Q: What does r²SCAN+rVV10 give for a neutral O atom on As's site in clean GaAs (110) facet (lateral cell area of 1.35 nm²) (remark: includes a rearrangement of the surface)?
A: The Bader charge of the O atom in the top atomic layer is -1.28 e, the q(O) from Bader partitioning, layer 3 is -1.29 e and the atoms-in-molecules charge of O, fourth atomic layer is -1.29 e.